DFT results

DFT (r2SCAN) run on Bi2Ti4O11 [C2/c] finished: enthalpy of formation = -2.8 eV per atom
r2SCAN+U run on Tm2CuO4 [Cmce] finished: density ρ = 9.20 g/cc, signed distance to the hull of all other phases (positive above) = 27 meV/atom